DFT results

TiZr4O10 [I4/mmm]
functional: MACE-MPA-0 (machine-learned potential)
remark: without LO-TO splitting
highest Γ-point phonon frequency: 657 cm-1

NiGeC [F4̄3m], same cell size and shape as NiSiC
functional: DFT (PBE)
remark: without LO-TO splitting
highest Γ-point phonon frequency: 320 cm-1

Co2Cu3Al2 [R3m]
functional: EAM (force field)
remark: without LO-TO splitting
highest Γ-point phonon frequency: 289 cm-1

YAlO3 [R-3c], +1.5% biaxial strain in the (0001) plane
functional: DFT (PBEsol)
remark: without LO-TO splitting
highest Γ-point phonon frequency: 734 cm-1

In₃GaSe₃S [P3m1], under 4 GPa pressure
functional: r2SCAN+D3(BJ)
remark: without LO-TO splitting
highest Γ-point phonon frequency: 300 cm-1

Ta₂O₅ [Cmmm], under 7.5 GPa pressure
functional: DFT (PBE)
remark: without LO-TO splitting
highest Γ-point phonon frequency: 893 cm-1

Co₂Pt₂PdNi [C2/m]
functional: EAM (force field)
remark: without LO-TO splitting
highest Γ-point phonon frequency: 257 cm-1

Cd5Se4Te [I-4m2]
functional: DFT (PBEsol)
remark: without LO-TO splitting
highest Γ-point phonon frequency: 191 cm-1